| formula | space group | functional | energy of mixing from In5GaAs6 and In5GaN6 in the Cm structure [meV/atom] |
|---|---|---|---|
| In5GaAs4N2 | P1 | LDA | 77.88 |